Calculated properties

Cu2Sr3O4I2 [I4/mmm, tetragonal] by r²SCAN+U+rVV10 -> formation energy -2.01 eV/atom
RuLa2Sr2LiO8 [Imm2, orthorhombic] by r²SCAN -> net magnetic moment 0.00 μB/atom
VLaO4 [P4/nbm, tetragonal] by r²SCAN -> electrons per atom (filled shells, O 2p) 4.7, band centre from the valence band top (filled shells, O 2p) -2.24 eV
Ru5Cr [Cm, monoclinic] by r²SCAN -> states at the Fermi level 0.79 per eV per atom
RbCu2SbBr6 [R-3] by HSE -> theoretical least direct gap 3.19 eV, theoretical band gap with spin-orbit coupling 2.87 eV, theoretical least direct gap with spin-orbit coupling 3.01 eV
BiSrAs [Cmcm, orthorhombic] by r²SCAN+rVV10 -> states at the Fermi level 0.41 per eV per atom
FeMn3Ta4 [Pmmm, orthorhombic] by r²SCAN -> mean interband ε2 from 800 to 2500 nm 20
YLaH2Cl4 [P-6m2, hexagonal] by r²SCAN+rVV10 -> field gradient Vzz (La) 10.2 ×10²¹ V/m², field gradient's asymmetry (La) 0.00, quadrupole coupling size (La) 51.0 MHz, highest NQR line (La) 10.9 MHz, field gradient Vzz (Y) 6.62 ×10²¹ V/m², field gradient's asymmetry (Y) 0.00
C2H8Cl2N4O2Zn [P-1, triclinic] by r²SCAN+rVV10 -> energy above hull 25 meV/atom, cohesive energy 4.06 eV/atom, density 2.05 g/cm³
FrLi(NH2)2 [P6222] by r²SCAN -> mean electron effective mass 0.40 m_e
ordered Ba0.5Sr0.5CuSb [P-3m1, trigonal] by r²SCAN+rVV10 -> field gradient Vzz (Sb) -7.80 ×10²¹ V/m², field gradient's asymmetry (Sb) 0.00, quadrupole coupling size (Sb) 102 MHz, highest NQR line (Sb) 30.7 MHz
In2PdMg8 [I4/mmm, tetragonal] by r²SCAN -> plasma frequency 5.26 eV, rms Fermi velocity 8.73 ×10⁵ m/s, resistivity times mean free path 16.5 ×10⁻¹⁶ Ω m², lowest plasma frequency 4.21 eV, highest plasma frequency 5.71 eV, resistivity times mean free path along best axis 14.2 ×10⁻¹⁶ Ω m²